First-principles data

| compound | space group | case | method | distance between Co and its nearest neighbor Al in the +1 charge state [Å] | distance between Co and its nearest neighbor As in the 0 charge state [Å] |
|---|---|---|---|---|---|
| luzonite Ga0.75Al0.25As | P-43m, #215 | point defect Co_i, ordered alloy | r²SCAN | 2.54 | 2.39 |